{"compound": "thermal ALD of Ir on Ir(211) using Ir(hfac)(CO)2 followed by NH3", "system": "doses: 10 Pa for 2 s then 100 Pa for 10 s, with 5 s purges, hfac: hexafluoroacetylacetonate", "method": "a mean-field microkinetic model on rev-vdW-DF2 (worse than guessing on published processes)", "remark": "this model missed its lab check; every site acts as a step edge in the model; the precursor already loosens a ligand as it lands; the model has no sink for the precursor's carbon, so any that stays limits growth; self-limited growth", "net number of Ir atoms deposited per unit area per cycle at 300 °C [atoms/nm²]": 4.0, "net number of Ir atoms deposited per unit area per cycle at 400 °C [atoms/nm²]": 3.9}